Within r2SCAN+rVV10, AlMe2Cl adsorbed on bare 4H-SiC(11-20) (coverage 0.93 × 10¹⁴ cm⁻², molecular state) (remark: this method missed its lab check) is found to have an adsorption energy (against half a free [AlMe2Cl]2 molecule) of -2.73 eV.
Within HSE06 ΔSCF on r2SCAN+rVV10 geometries, a Hf atom (in C9H24HfN3; bonded to 3 N, and to 2 O of the surface) of the adsorbed product of the step O-H* + Hf(NEtMe)4 → O-Hf(NEtMe)3* + HNEtMe on hydroxylated (111) surface of bixbyite-type In2O3 with a bridging OH coverage of 3.4 nm⁻² (0.56 nm⁻² coverage) (remark: its lab check passed, but had no case like this; its calibration, in a metal, may not carry over; the product may have lower forms; less sure for a transition metal in a compound) is found to have a core-level Hf 4f7/2 binding energy (from the vacuum level of the adsorbate-free surface, calibrated to one measured line) of 19.31 eV.
a shorted capacitor of polar (Pca21) Hf0.5Zr0.5O2 (111) between Ru(0001) electrodes (6 cation planes thick, ordered alloy, hcp Ru strained to fit the film, abrupt single-domain model, polarization counted from cubic fluorite, with Si in place of all the outermost cations at its top interface, polarized away from the top interface) was studied in LDA on r2SCAN+rVV10 geometries (remark: not checked against measurements; the film became distorted at an interface), where its shift of the top interface's electron barrier from the stoichiometric interface's equals -0.15 eV.
Within PBEsol on rescaled r2SCAN geometries (VASP), substitutional S on the Si site at the (111) extrinsic stacking fault in Si [Fd-3m] (charge state 0, relative to its bulk site) (remark: not checked against measurements) is found to have a site energy (1.2 Å from the fault's middle, in cubic stacking) of -0.070 eV, a site energy (2.0 Å from the fault's middle, in hexagonal stacking) of 0.051 eV and a site energy (5.1 Å from the fault's middle, in cubic stacking) of -0.094 eV.
Within HISS, sodium replacing hafnium (Na_Hf) in monoclinic HfO2 [P2_1/c] (net magnetization 2 μB (q = +1), 1 μB (q = 0)) (remark: the same atoms are lower as another defect; one vibration describes it poorly; from an extrapolated curve; such values missed their lab check) is found to have a Huang Rhys factor (charge +1, from the geometry of charge 0) of 53.
An In atom (bonded to 5 O; 2.46 Å from the defect) at an O vacancy holding one H (charge -1; as H on metal; the missing O was bonded to 1 In and 2 Ga; nearest metals Ga at 1.6 Å, In at 1.6 Å, Ga at 2.2 Å, In at 3.1 Å and Ga at 3.6 Å) in amorphous InGaZnO4 cooled from the melt at 3 K/ps was studied in r2SCAN (remark: such values missed their lab check, which had only other elements; a learned potential made the glass; metals trap two of the electrons, and in HSE06 such forms are almost never as stable as charge +1; the sign means little, as η is near 1), where its quadrupole coupling C_Q of ¹¹⁵In equals -192 MHz and its field-gradient asymmetry η equals 0.93.
Iron replacing aluminum (Fe_Al) in alpha-Al2O3 (charge -1, spin 2, about C1 symmetry, nucleus: Al with 6 O at 1.82 to 1.99 Å, 3.16 Å from the atom with the most spin) was studied in r2SCAN on HSE06 geometries (remark: the isotropic part lacks core polarization), where its isotropic ²⁷Al hyperfine coupling a equals 1.75 MHz and its axial ²⁷Al hyperfine coupling b (A∥ = a + 2b) equals 0.65 MHz.
Within RPBE-D3//r2SCAN+rVV10, MeCHO adsorbed on α-cristobalite SiO2(101) with 2.4 OSiMe3 and 2.4 OH per nm² (coverage 0.61 per nm², intact) (remark: not checked against measurements; distant slab atoms move, so it may depend on the cell's size; one of several forms of this termination; at best metastable, as a reacted form is lower in r2SCAN+rVV10) is found to have an adsorption energy (negative if bound) of -0.56 eV.
Within HSE06 on r2SCAN+rVV10 geometries, a substrate-free ZrO2 film with a thickness of 6 cation layers, cut parallel to the (100) plane of the polar Pca21 crystal (polar axis along c, 2 HF adsorbed on each surface per 26 Å² cell) (remark: not checked against measurements; sensitive to the arrangement of H; the k-mesh can miss a band edge) is found to have an ionisation energy (mean of both faces) of 8.52 eV, an electron affinity (mean of both faces) of 2.91 eV and a theoretical band gap (counting any surface states) of 5.61 eV.
Ru(acac)3 adsorbed on the Ru(10-11) surface (acac: acetylacetonate) was studied in optB88-vdW//rev-vdW-DF2 (remark: the same calculation in rev-vdW-DF2 missed its lab check; close to its periodic image, so may depend on the cell's size), where its adsorption energy (negative if bound) equals -5.32 eV and its formation energy (against Ru(s), CH4(g), H2O(g) and H2(g)) equals 11.10 eV.
Chromium replacing boron (Cr_B) in h-BN [P6_3/mmc] was studied in DD-RSH-CAM (remark: this method missed its lab check on levels), where its emission width at 300 K (electron capture at charge +1) equals 0.72 eV.
rutile TiO2 with 4 interstitial H and 1 Ti vacancy in 16 formula units (lowest arrangement found, stress-free, space group C2/m, the ideal rutile cell's axes a ≤ b) was studied in r2SCAN+rVV10 (remark: this method missed its lab check; functionals disagree on whether it's polar; undoped rutile TiO2 comes out much too soft), where its soft-mode frequency along a equals 72 cm-1, its soft-mode frequency along b equals 72 cm-1, its soft-mode frequency along c equals 51 cm-1, its soft-mode share of the ionic permittivity along a equals 0.25, its soft-mode share of the ionic permittivity along b equals 0.25 and its soft-mode share of the ionic permittivity along c equals 0.60.